Computed values

Task: estimate the MACE-MPA-0 (machine-learned potential) result for Cd substituting for Sn in Ca3Ir4Sn4 in I-42m (1 in 12).
Answer: substitution energy 1.18 eV

Q: What does r²SCAN give for the (11-20) surface of LaPtBi in P63mc (4.7 Å film)?
A: The theoretical E$_{gap}$ is 0.33 eV.

Task: estimate the N12 result for the (10-10) face of YNi$_{2}$CuGa$_{4}$ intermetallic in R-3m, No. 166 (4.7 Å thick film) (remark: doubtful: it includes the strain energy of another functional's geometry).
Answer: specific surface energy 1.30 J/m2

Q: What does r²SCAN give for a neutral Fe-on-Si antisite defect (9-fold site) in zirconium iron silicide Zr$_{2}$FeSi$_{2}$ in C2/m, No. 12 (supercell of 30 atoms)?
A: The electronic density of states near the Fermi level (within about 0.4 eV) is 0.646 states/eV per atom, the spin polarisation in the vicinity of the Fermi level is -15.78 %, the cell spin magnetic moment is 10.56 Bohr magnetons and the maximum site-projected spin moment is 2.334 Bohr magnetons.

Q: What does LDA give for the yttrium scandium indium nitride YSc$_{2}$In$_{2}$N$_{5}$ in C2/m, No. 12 (remark: doubtful: it includes the strain energy of another functional's geometry)?
A: The enthalpy of formation is -1.54 eV/atom.

Q: What does r²SCAN give for Sb at the Fe position in βII-lithium iron silicate (on 1 of 4 sublattice sites)?
A: The cell spin magnetic moment is 11 Bohr magnetons and the maximum site-projected spin moment is 3.220 Bohr magnetons.

Q: What does HISS give for a sheet of Pt$_{3}$V$_{2}$Se$_{5}$Te$_{5}$ in Cm, No. 8 (2-layer stack)?
A: The maximum site-projected spin moment is 1.517 Bohr magnetons.

Q: What does r2SCAN+rVV10 give for the neutral Cd vacancy (site 3 of 3) in Ga$_{2}$Cd$_{3}$GeO$_{8}$ in Cm, No. 8 (supercell of 28 atoms)?
A: The cell spin magnetic moment is 2 Bohr magnetons and the maximum site-projected spin moment is 0.599 Bohr magnetons.

Q: What does SevenNet-l3i5 (machine-learned potential) give for Ta$_{2}$Mo intermetallic in P4/nmm, No. 129 (remark: without LO-TO splitting)?
A: The highest optical phonon frequency at Γ is 206 cm^-1.

Task: estimate the SOGGA result for Ti$_{2}$TaAg$_{3}$Al$_{6}$ intermetallic in I4mm, No. 107.
Answer: electronic density of states near the Fermi level (within about 0.4 eV) 0.641 states/eV per atom

Task: estimate the N12 result for neutral interstitial H in cadmium tin oxide Cd$_{6}$SnO$_{8}$ in Fm-3m, No. 225 (30-atom cell, μ$_{i}$ = μ$_{i}$(pure element)) (remark: doubtful).
Answer: ΔE$_{f}$ -0.01 eV

Q: What does PBEsol give for the (100) face of indium gallium telluride In$_{2}$GaTe$_{3}$ in C2/m, No. 12 (6.4 Å thick film)?
A: The workfunction is 4.67 eV.

Task: estimate the PET-MAD-S 1.6 (machine-learned potential) result for the (110) face of RuRhPt$_{2}$Al$_{4}$ intermetallic in P4mm, No. 99 (8.7 Å thick film).
Answer: specific surface energy 1.65 J/m2

Task: estimate the HSE06 result for a neutral native N interstitial in Sc$_{8}$CN$_{3}$S$_{3}$ in R-3m, No. 166 (supercell of 30 atoms).
Answer: electronic density of states near the Fermi level (within about 0.4 eV) 0.230 states/eV per atom

Q: What does PBEsol give for the (010) face of yttrium gallium telluride Y$_{6}$GaTe$_{5}$ in C2/m, No. 12 (6.4 Å thick film)?
A: The electronic density of states near the Fermi level (within about 0.2 eV) is 0.546 states/eV per atom.

Q: What does LDA give for the (11-20) face of Li$_{2}$BaSrBi$_{2}$ intermetallic in P-3m1, No. 164 (7.4 Å thick film)?
A: The ionization energy is 3.29 eV.

Task: estimate the r²SCAN result for Ga at the In position (site 4 of 6) in In$_{3}$PAs$_{2}$ in Pm, No. 6 (on 1 of 12 sublattice sites).
Answer: lattice constant a 7.354 Å, b-axis length 4.247 Å, c-axis length 10.39 Å, average of the 4 shortest interatomic distances from the doping site 2.481 Å and change in average atomic volume -1.787 %

Q: What does r²SCAN give for the neutral Ga vacancy (next to 2 Ca, 8 Ga and 2 Ni) in CaNiGa$_{4}$ intermetallic in Pmma, No. 51 (24-atom cell, μ$_{i}$ = μ$_{i}$(pure element)) (remark: doubtful: it includes the strain energy of another functional's geometry)?
A: The ΔE$_{f}$ is 0.07 eV.

Task: estimate the HSE12s result for a sheet of CdSnSCl2 in Cmcm (2 layers).
Answer: electron affinity χ 2.87 eV

Task: estimate the SevenNet-0 (machine-learned potential) result for the (100) surface of MnAg3S4 in I-42m (5.6 Å film).
Answer: specific surface energy 0.25 J/m2

Q: What does optB88-vdW give for P(Se) in Pb₄SSeTe₂ in #166 (1/4 substitution)?
A: The theoretical maximum gap around the Fermi energy is 0.368 eV and the theoretical energy of the lowest unoccupied state relative to the highest occupied state is 0.000 eV.

Task: estimate the SevenNet-0 (machine-learned potential) result for Hg$_{3}$Pd$_{6}$Mg$_{3}$LaSr$_{2}$ in F222, No. 22.
Answer: enthalpy of formation -0.59 eV/atom

Q: What does r²SCAN give for the neutral N vacancy (next to 1 Ga and 5 Sc) in scandium gallium nitride Sc$_{3}$GaN$_{4}$ in C2/m, No. 12 (32-atom cell, μ$_{i}$ = μ$_{i}$(pure element))?
A: The ΔE$_{f}$ is 3.75 eV.

Q: What does PBEsol give for SrAg$_{2}$Zn intermetallic in R3m, No. 160 (remark: without LO-TO splitting)?
A: The highest optical phonon frequency at Γ is 173 cm^-1.